{"compound": "W in place of Hf at the 180° domain wall on (010) in polar orthorhombic (Pca21) HfO2", "system": "with the tetragonal pattern kept and the polar layers in register, charge +2, defect at (0, 0, 0) of the non-polar parent's cell, one defect per 53 Å² of wall", "method": "r²SCAN+rVV10", "remark": "not checked against measurements; uncorrected for its images' field, which can attract the wall", "domain-wall binding energy of the defect (positive = bound) [eV]": 0.629, "unsigned energy difference of the defect between the two domains [eV]": 0.001}
{"compound": "Ta substituting for Ga at the 180° domain wall on (10-10) in wurtzite GaN", "system": "the zigzag inversion boundary IDB*, charge +2, one defect per 99 Å² of wall", "method": "HSE06 on r²SCAN+rVV10 geometries", "remark": "not checked against measurements; uncorrected for its images' field, which can attract the wall", "domain-wall binding energy of the defect (positive = bound) [eV]": 0.200, "unsigned energy difference of the defect between the two domains [eV]": 0.000}